rVV10 run on rhombohedral CdNSY (space group R-3m) finished: formation energy = -0.8 eV/atom
MS2 run on tetragonal AgCu2Pd (space group P4/mmm) (remark: doubtful: it includes the strain energy of another functional's geometry) finished: formation energy = 0.0 eV/atom